Relaxed structures from a DFT study of the aqueous oxidation of the Si-H bond of SiH(GeH3)2-H (a cluster model of SiGe) by H2SO5; 3 further explicit waters, its parts already together, one-step oxidation

They can include metastable forms and fragments. Learned potentials proposed many of the starting structures.

The reactants' complex (2 Ge, 16 H, 8 O, 1 S and 1 Si atoms, singlet), relaxed in B3LYP-D4 in a continuum of water:
28
pbc="F F F"
Ge 1.732 2.982 -1.586
Si 2.328 1.303 0.007
Ge 2.622 -0.821 -1.047
H 1.321 1.207 1.09
O -1.563 0.234 2.117
O -1.421 1.468 1.4
S -1.947 1.301 -0.172
O -0.976 0.419 -0.82
O -1.879 2.677 -0.595
O -3.275 0.717 -0.087
O 0.413 -1.702 1.984
O -3.379 -2.106 0.362
O -0.903 -2.137 -0.208
H 2.991 3.42 -2.366
H 0.705 2.458 -2.607
H 1.143 4.233 -0.901
H 3.621 1.693 0.637
H 1.438 -1.167 -1.969
H 2.762 -1.95 0
H 3.906 -0.813 -1.904
H -0.686 -0.214 2.02
H 1.372 -1.647 1.836
H 0.296 -2.303 2.738
H -1.903 -2.262 0.037
H -3.518 -1.145 0.213
H -3.954 -2.555 -0.278
H -0.375 -2.096 0.66
H -0.869 -1.194 -0.557

The products' complex (2 Ge, 16 H, 8 O, 1 S and 1 Si atoms, singlet), relaxed in B3LYP-D4 in a continuum of water:
28
pbc="F F F"
Ge 1.396 0.009 -2.637
Si 0.776 1.874 -1.269
Ge 2.547 2.518 0.21
H 0.021 -2.591 -1.381
O -0.617 1.526 -0.393
O 1.021 -1.099 1.202
S 0.236 -0.522 2.464
O 1.206 -0.566 3.539
O -0.925 -1.396 2.659
O -0.164 0.848 2.113
O -2.251 -0.414 -0.828
O -0.505 -2.357 -0.597
O -3.28 -0.623 1.477
H 0.168 -0.569 -3.372
H 2.032 -1.123 -1.807
H 2.424 0.458 -3.699
H 0.427 3.012 -2.161
H 3.708 3.108 -0.619
H 2.072 3.59 1.213
H 3.084 1.311 1.001
H -0.478 1.307 0.571
H -0.876 -3.192 -0.268
H -1.642 0.402 -0.742
H -2.745 -0.495 0.086
H -1.622 -1.202 -0.849
H 0.416 -1.552 0.542
H -2.491 -0.929 1.989
H -3.938 -1.332 1.557
